Computed values

Formula & Symmetry & Functional & Result \\
\hline
SrSbO3 & C2/m & r2SCAN meta-GGA & electron effective mass m* 0.34 m0 \\
Sr2PbS3 & Immm & HSE06 hybrid DFT & hole effective mass (harmonic mean over directions) 0.438 m0 \\